* WMoTeS3 [P3m1, No. 156]: LAK (remark: doubtful: it includes the strain energy of another functional's geometry) WMoTe4–WMoS4 mixing energy (P-6m2 endmembers as reference) 41.54 meV atom⁻¹